hexagonal MoNi5 [P-62m, No. 189] by SevenNet-l3i5 (machine-learned potential) → lowest ω_opt(Γ) (< 0 if imaginary) 125.9 cm^-1
orthorhombic LaCo2P [Cmmm, No. 65] by MACE-MPA-0 (machine-learned potential) → lowest ω_opt(Γ) (< 0 if imaginary) 87.02 cm^-1
tetragonal Pb2Ti2O5 [P4/mmm, No. 123] by HSE12s → lowest ω_opt(Γ) (< 0 if imaginary) -171.2 cm^-1
tetragonal LuPd4 [I4/m, No. 87] by GGA-PBEsol → lowest ω_opt(Γ) (< 0 if imaginary) 111.2 cm^-1
BaZnPbGa2 [Imm2] by GGA-PBEsol → lowest ω_opt(Γ) (< 0 if imaginary) 47.16 cm^-1
orthorhombic VIrRhCo [Pmmm, No. 47] by SevenNet-l3i5 (machine-learned potential) → lowest ω_opt(Γ) (< 0 if imaginary) 53.80 cm^-1
triclinic C17H13F3O5S [P-1, No. 2], at 0.5 GPa by r2SCAN+D3(BJ) → lowest ω_opt(Γ) (< 0 if imaginary) 32.17 cm^-1
hexagonal Hf2N2Se [P63/mmc, No. 194] by PET-OMat-S (machine-learned potential) → lowest ω_opt(Γ) (< 0 if imaginary) 52.13 cm^-1
tetragonal SrMoPO2 [P4/mmm, No. 123] by PET-OMAD-S (machine-learned potential) → lowest ω_opt(Γ) (< 0 if imaginary) -100.7 cm^-1
orthorhombic FeIrNiAl [Pmmm, No. 47] by GGA-PBEsol → lowest ω_opt(Γ) (< 0 if imaginary) 135.3 cm^-1
tetragonal Ti8NiHg3 [P4/mmm, No. 123] by PET-OMat-S (machine-learned potential) → lowest ω_opt(Γ) (< 0 if imaginary) 37.85 cm^-1
cubic HfPdPb [F-43m, No. 216] by LDA → lowest ω_opt(Γ) (< 0 if imaginary) 131.6 cm^-1
rhombohedral Sb6MoO12 [R-3, No. 148] by PBEsol0 → lowest ω_opt(Γ) (< 0 if imaginary) 62.36 cm^-1
tetragonal lithium gallium ditelluride (LiGaTe2) [I4/mcm, No. 140] by vdW-DF-cx → lowest ω_opt(Γ) (< 0 if imaginary) -79.00 cm^-1
tetragonal ordered PbSnS0.5Se1.5 [P4mm, No. 99] by BEEF-vdW → lowest ω_opt(Γ) (< 0 if imaginary) -39.97 cm^-1
RbKLi2Cd2Te4 [C222] by r²SCAN → lowest ω_opt(Γ) (< 0 if imaginary) 40.69 cm^-1, mean electronic dielectric constant ε_∞ 5.321, orientationally averaged refractive index in the long-wavelength limit 2.307